Calculated properties

[LAK] SrCaScVO6 in I-4 (remark: doubtful: it includes the strain energy of another functional's geometry): mixing energy relative to Sr2ScVO6 and Ca2ScVO6 in the I4/m structure = 5.456 meV atom⁻¹